DFT results

compound	symmetry	functional	result
HfTaCo2H6	Amm2	DFT-r2SCAN	mean Bader effective charge Q<sub>B</sub> of Hf 1.88 e; mean Bader effective charge Q<sub>B</sub> of Ta 1.65 e; mean Bader effective charge Q<sub>B</sub> of Co -0.24 e; mean Bader effective charge Q<sub>B</sub> of H -0.51 e
ordered Sr<sub>0.5</sub>Ca<sub>0.5</sub>Ga<sub>2</sub>	Imm2, No. 44	DFT-r2SCAN	450 nm reflectance 63 %; 550 nm reflectance 58 %; 633 nm reflectance 54 %; 650 nm reflectance 55 %
Sc4AgAl3	Pmmm	DFT-r2SCAN	absorptive part of the interband relative permittivity at 0.5 eV 25; absorptive part of the interband relative permittivity at 0.75 eV 28; absorptive part of the interband relative permittivity at 1 eV 25; absorptive part of the interband relative permittivity at 1.25 eV 30; absorptive part of the interband relative permittivity at 1.5 eV 30; absorptive part of the interband relative permittivity at 2 eV 21
Ga4 La1 Ti2	I4/mmm, No. 139	DFT-r2SCAN	ρ × λ (worst axis) 26.4 ×10⁻¹⁶ Ω m²
Ba1 Bi1 S3	P2<sub>1</sub>2<sub>1</sub>2<sub>1</sub>, No. 19	r²SCAN+rVV10	computed lowest direct bandgap including spin-orbit interaction 1.23 eV
As3 Ge1 Zn2	Cc, No. 9	DFT-r2SCAN	mean atoms-in-molecules (AIM) basin volume for Zn 16.0 Å^3; mean atoms-in-molecules (AIM) basin volume for Ge 19.3 Å^3; mean atoms-in-molecules (AIM) basin volume for As 27.5 Å^3
Br3 Re1	R-3m, No. 166	r²SCAN+rVV10	principal EFG component V<sub>zz</sub> at the Re site -9.91 ×10²¹ V/m²; EFG asymmetry parameter η at the Re site 0.84; absolute value of eQV_zz/h at the rhenium nucleus 465 MHz; highest Re NQR frequency 126 MHz
C15 LaPt<sub>2</sub>	Fd-3m, No. 227	DFT-r2SCAN	450 nm reflectance 53 %; 550 nm reflectance 53 %; 633 nm reflectance 60 %; 650 nm reflectance 61 %
C1 Mg23 Nd6	Fm-3m, No. 225	DFT-r2SCAN	L* value 84; color coordinate a* 4; b* (CIELAB color) -5; chroma C* 6
Ga3 Pt1	Cmcm, No. 63	DFT-r2SCAN	nearest-neighbour Ga–Ga distance 2.49 Å; d<sub>NN</sub>(Pt–Ga) 2.53 Å
C<sub>14</sub>H<sub>14</sub>CdN<sub>4</sub>O<sub>4</sub>	Iba2, No. 45	r²SCAN+rVV10 shifted to the HSE06 gap	refractive index along the a axis at 589 nm 1.80; index of refraction for b-polarized light (589 nm) 2.25; real part of the refractive index for E ∥ c at 589 nm 1.68
Hf2MnIr	P4/mmm	DFT-r2SCAN	absorption cross section per particle volume (C<sub>abs</sub>/V) for a small sphere immersed in water, 400 to 700 nm 9.2 μm²/μm³; absorption cross section per particle volume (C<sub>abs</sub>/V) for a small sphere immersed in water, 700 to 1350 nm 4.6 μm²/μm³
KBi(NH3)	Cm	DFT-r2SCAN	volume 18.4 A^3/atom
Li8 Np1 S6	R-3, No. 148	DFT-r2SCAN	effective valence band density of states (300 K) 6.9e+20 per cm³; energy separation to the next valence band of the same spin 0.00 eV; absolute energy difference between the majority- and minority-spin VBMs 0.68 eV
C4 Ce2 F1 Na3 O12	P6<sub>3</sub>/mmc, No. 194	r²SCAN+U	stiffness coefficient c<sub>11</sub> 164 GPa; stiffness coefficient c<sub>12</sub> 74.5 GPa; stiffness coefficient c<sub>13</sub> 39.7 GPa; stiffness coefficient c<sub>33</sub> 134 GPa; stiffness coefficient c<sub>44</sub> 13.0 GPa
B4 Bi1 Mn3 O12	C2, No. 5	r²SCAN+U	band gap pressure coefficient -3.5 meV/GPa; computed band-gap deformation potential dE_g/d ln V 0.46 eV; computed change in the smallest direct energy gap per unit volumetric strain 1.21 eV; normalized volume derivative of the magnetic moment, (V/M)(dM/dV) 0.23; inverse volume compressibility 133 GPa
Pt2 Rh1 V1	P4/mmm, No. 123	DFT-r2SCAN	ω<sub>p</sub> 5.18 eV; r.m.s. Fermi speed 3.89 ×10⁵ m/s; figure of merit ρ<sub>0λ</sub> 7.87 ×10⁻¹⁶ Ω m²; smallest intraband plasma frequency 4.94 eV; largest principal plasma frequency 5.30 eV; figure of merit ρλ along the optimal transport axis 7.62 ×10⁻¹⁶ Ω m²
Rb2Zr(PO4)2	P-3	DFT-r2SCAN	electron DOS mass m<sub>de</sub> 4.3 m0; N<sub>C</sub> (300 K) 2.2e+20 per cm³; energy difference between the first and second conduction bands 0.06 eV; hole mass 14 m0; hole DOS mass m<sub>dh</sub> 20 m0; effective valence band density of states (300 K) 2.2e+21 per cm³
C<sub>10</sub>H<sub>18</sub>O<sub>4</sub>	P2<sub>1</sub>/c, No. 14	r²SCAN+rVV10 shifted to the HSE06 gap	zero-frequency electronic refractive index 1.58; ion-clamped dielectric constant 2.50; refractive index at a wavelength of 589 nm 1.59; optical anisotropy Δn in the long-wavelength limit 0.042; refractive-index anisotropy at 589 nm 0.045; constringence 69
YBi2O4Se	P4/mmm	DFT-r2SCAN	magnetization M 0.00 Bohr magnetons per atom
Ag1 Au1 Pd2	P4/mmm, No. 123	DFT-r2SCAN	Re(ε) at 633 nm -5.3; imaginary relative permittivity (2nk) at 633 nm 15
LaP5O14	P21/c	DFT-HSE06	computed E<sub>gap</sub> 7.57 eV
Ag1 K3 O9 Pu2	P-3m1, No. 164	r²SCAN+U	mean atoms-in-molecules (AIM) basin volume for K 18.2 Å^3; mean atoms-in-molecules (AIM) basin volume for Ag 15.9 Å^3; mean atoms-in-molecules (AIM) basin volume for Pu 13.2 Å^3; mean atoms-in-molecules (AIM) basin volume for O 14.5 Å^3
MnPdPt2	I4/mmm	DFT-r2SCAN	volume 14.9 A^3/atom
Ag4 Cu1 Se8 Sn3	C2/m, No. 12	DFT-r2SCAN	E<sub>f</sub> -0.28 eV per atom
Bi1 C2 Sc4	R-3m, No. 166	DFT-r2SCAN	Re(ε) at 633 nm 4.0; imaginary relative permittivity (2nk) at 633 nm 13
Ge1 Ir2 La1 P1	P4/nmm, No. 129	DFT-r2SCAN	ρ × λ (worst axis) 33.3 ×10⁻¹⁶ Ω m²
In3 La5	I4/mcm, No. 140	DFT-r2SCAN	magnetization M 0.13 Bohr magnetons per atom
Cu3 Ga8 Pd1	Pm-3m, No. 221	DFT-r2SCAN	Re(ε) at 633 nm -7.9; imaginary relative permittivity (2nk) at 633 nm 19
Ca3 Co2 O14 Si4	C2/c, No. 15	r²SCAN+U shifted to the HSE06 gap	zero-frequency electronic refractive index 1.82; ion-clamped dielectric constant 3.30; refractive index at a wavelength of 589 nm 1.88; optical anisotropy Δn in the long-wavelength limit 0.122; refractive-index anisotropy at 589 nm 0.189; constringence 12
AsTeS2	P1	r²SCAN+rVV10 shifted to the HSE06 gap	principal refractive index at 589 nm (5° from b) 2.20; 589 nm refractive index along an indicatrix axis inclined at 14° to a 2.78; refractive index at 589 nm nearly normal to the ab plane 3.31
K2 Li1 Te2	C2/m, No. 12	r²SCAN+rVV10 shifted to the HSE06 gap	589 nm refractive index along an indicatrix axis inclined at 41° to a 2.13; index of refraction for b-polarized light (589 nm) 2.13; refractive index n for 589 nm light polarised at 23° to the c axis 3.47